First-principles data

PBEsol predicts that V_Al at an edge dislocation with Burgers vector 1/2⟨110⟩ in cubic Al in Fm3̄m, no. 225 (b = 1/2⟨110⟩, ξ ∥ ⟨112⟩, (111) glide plane, defect repeated periodically every 9.8 Å along the line) has a distance of the lowest-energy site from the dislocation core centre of 3.6 Å and a Voronoi excess volume of its most favourable core site before segregation of -2.0 %.